Simulation summary

HSE run on Si on C's site near the interface of nitrided SiO2 on the polar faces of 4H-SiC, 3.1 Å into the 4H-SiC from interface 2, the C face, (000-1), of 4H-SiC against nitrided SiO2, at a site bonded to 4 Si (remark: one site in one model; a metastable level; includes a wider rearrangement of the stack; not converged with the cell's size; this method missed its lab check) finished: ε_vert(+4 → +3) − E_VBM of 4H-SiC = 0.82 eV, Franck-Condon shift in the final state of the +4 → +3 charge transition = 0.53 eV, ε_vert(+3 → +4) − E_VBM of 4H-SiC = -0.22 eV, Franck-Condon shift in the final state of the +3 → +4 charge transition = 0.51 eV, ΔQ (+4/+3) = 1.7 amu^½ Å